Computed values

According to HISS, TaNbC₂ (P6̄m2) has a calculated bandgap energy of 0.0 eV.
At the optB88-vdW level, Al₄Se₃SH₄ (P1) shows an orientationally averaged effective hole mass (harmonic average) of 2.351 m_0.
At the r2SCAN level, Al₇P₂As₂Sb₃ (I4̄m2) shows an orientationally averaged effective hole mass (harmonic average) of 0.265 m_0.
At the HSE12s+SOC level, La₃FeBi (R3m) (+1% biaxial strain parallel to (0001)) shows a calculated bandgap energy of 0.0 eV.
At the MACE-MPA-0 (machine-learned potential) level, LaCoNiAs₂ (I4̄m2) (uniaxial strain ∥ [001]: -1%) shows a lowest zone-centre optic mode frequency (negative when imaginary) of 23.64 cm^-1.
According to r2SCAN, SrLaZn₂Ga₂ (P3̄m1) has a ρ of 5.701 g/cm3, an average nearest-neighbor distance ⟨d_NN⟩ of 2.860 Å, an a-axis length of 4.564 Å, a cell parameter along the c axis of 8.021 Å and an average La-site bond length (12 nearest neighbors) of 3.177 Å.
At the r2SCAN level, Sn₂GeSi₂ (R3̄m) (+0.8% biaxial strain parallel to (0001)) shows a volume per atom of 27 Å^3/atom.
At the optB88-vdW level, Cs3TlF4 (R3m) (remark: without LO-TO splitting) shows a top zone-centre optical mode of 177 cm^-1.
At the r2SCAN level, RuPdNi2Ge2 (P4mm) shows a volume per atom of 13 Å^3/atom.
According to WC, SrZnInAl2 (Imm2) has a density of states N(E) averaged over approximately E_F ± 0.2 eV of 0.246 states/eV per atom.
According to PBEsol, Ta₂TiW₅ (Pmm2) has a formation energy from the elements of 0.1 eV atom⁻¹.
At the SevenNet-l3i5 (machine-learned potential) level, cesium hexafluoroaurate(V) (R3̄) (-3% biaxial strain parallel to (101̄0)) shows a strain energy per atom of 2.791 meV atom⁻¹ and an average in-plane normal stress (+ tensile, − compressive) of -0.781 GPa.
According to r2SCAN, Co₂HfGa (P4/mmm) (+3% biaxial strain parallel to (001)) (remark: doubtful: the cells may be in different spin or electronic states, so their differences needn't come from the stated change; without LO-TO splitting) has a top zone-centre optical mode of 239 cm^-1.
At the Stillinger-Weber (force field) level, Cd₄S₂SeTe (I4̄2m) (remark: without LO-TO splitting) shows a top zone-centre optical mode of 365 cm^-1.
According to HISS, La₂NiCuC (P4/mmm) has a volume per atom of 21 Å^3/atom.
According to HSE06, YTeH (P6̄m2) (uniaxial strain ∥ [0001]: -1.2%) has a calculated lowest direct band-gap energy E_dir of 2.206 eV.